formula	space group	case	theory	result
Cs3TeO4F	P-43m	Cl substituting for O, 1 in 16	GW (G0W0@r2SCAN)	calculated occupied-unoccupied gap 3.241 eV
Rh6BSn4	P63/mmc	-	PBEsol	density of electronic states g(E) within roughly 0.4 eV on either side of the Fermi level 0.281 states/eV per atom